DFT results

Formula & System & Method & Remark & Infrared intensity (per cell, field normal to the surface) [km/mol] \\
\hline
α-cristobalite SiO2(101) surface with 4.9 single silanol groups per nm² & band of the Si-O stretch of OH bonded to Ru and Si (one mode per cell) at the reacting site after the step O-H* + Ru(EtCp)(dmpd) → O-Ru(dmpd)* + EtCpH (dmpd = 2,4-dimethylpentadienyl), computational cell 1.6 nm² in area & PBEsol & not checked against measurements; the product may have lower forms & 33 \\
amorphous InGaZnO4 with 6.9 OH per nm² & band of the bend of OH bonded to Ga (the higher in wavenumber of 2 such; one mode per cell) at the reacting site before the step O-H* + AlMe3 → O-AlMe2* + CH4, 1.2 nm² cell & PBEsol & not checked against measurements; one small patch, and a learned potential made the glass & 21 \\
adsorbate-free Ru(0001) & band of the C-O stretch of CO bonded to Ni and Ru (2 modes per cell) at the reacting site after the step Ni(CO)4 → Ni(CO)3* + CO*, computational cell 1.0 nm² in area & PBEsol & not checked against measurements; the product may have lower forms & 110 \\
β-Si3N4(0001) functionalized with NH2 at 6.0/nm² and NH at 6.0/nm² & band of the antisymmetric N-H stretch of NH2 bonded to Si (one mode per cell) at the reacting site after the step N-H* + HfBr4 → N-HfBr3* + HBr, computational cell 1.5 nm² in area & PBEsol & not checked against measurements; the product may have lower forms & 3.8 \\